Simulation summary

With r2SCAN, we obtain for C14 Ir$_2$Mg(10$\bar{1}$2) a surface energy of 1.93 J/m². With r2SCAN, we obtain for CdSb$_2$S$_4$(001) (C2/m) a surface energy of 0.07 J/m². Calculations on AuGeTe (Pmn21) with r²SCAN+rVV10 yield a density of 8.57 g/cm³, an energy above competing phases of 38 meV/atom, a cohesive energy of 3.45 eV/atom and a states at Fermi level of 0.32 per eV per atom. With r²SCAN+rVV10, we obtain for CaSr$_2$P$_2$ (Cmc2$_1$) an energy of formation of -1.28 eV per atom. Calculations on Al$_2$SbSe$_4$ (P4/nnc) with r²SCAN+rVV10 yield a lattice thermal conductivity in its best direction at 300 K by the Boltzmann equation in r2SCAN of 4.33 W/(m K). With G0W0 with spin-orbit coupling, we obtain for SnTi$_3$O$_8$ (P2/m) a computed band gap of 3.56 eV. With DD-r²SCANH with spin-orbit coupling, we obtain for CaTe$_3$O$_8$ (C2/c) a computed band gap of 4.37 eV. With linear response in r²SCAN, we obtain for HfHoB$_4$ (P6/mmm) an electron-phonon coupling λ of 0.28. Calculations on TbTiO3F (P21/c) with r2SCAN yield a bulk modulus of 148 GPa. Calculations on hexagonal BiPO4 (P3121) with r²SCAN+rVV10 yield a computed band gap of 4.92 eV. As measured, BiPO4 (phase not stated) has a band gap of 3.85 eV. With PBEsol, we obtain for Au$_2$YSi$_2$ (I4/mmm) a computed band gap of 0.00 eV. Calculations on TiGd$_4$O$_4$Se$_4$ (C2/m) with Meep, on r²SCAN with the gap of HSE06 yield a wire-grid extinction ratio at 365 nm of 6.8 dB and a wire-grid transmittance at 365 nm of 85 %. Calculations on 1T-silicon ditelluride (P$\bar{3}$m1) with Meep, on r²SCAN+D4 yield a wire-grid extinction ratio at 193 nm of 16.6 dB and a wire-grid transmittance at 193 nm of 30 %. Calculations on Be$_2$GeSiN$_4$ (Pc) with HSE06 yield a computed band gap of 6.07 eV. With r²SCAN+U, we obtain for NiZnMg$_{30}$O$_{32}$ (P4/mmm) a shear modulus of 132 GPa and a Young's modulus of 314 GPa. Calculations on In$_2$Cu$_2$Se$_3$S (C2) with HSE06 yield an energy of formation of -0.60 eV per atom.